Simulation summary

| Crystal | Case | Theory | Remark | Energy relative to the bulk rutile (P42/mnm) phase and free HF and H2O at 0 K [meV per cation] | E_bulk(parent crystal) − E_bulk(rutile, P42/mnm) [meV per cation] |
|---|---|---|---|---|---|
| a free-standing (112) film of 6 cation layers cut from anatase (I41/amd) TiO2 | with 1 × (O replaced by 2 F) on each face per 29 Å² cell | r2SCAN on r2SCAN+rVV10 geometries | not checked against measurements; these methods wrongly put other TiO2 phases below rutile | -18.4 | -42.5 |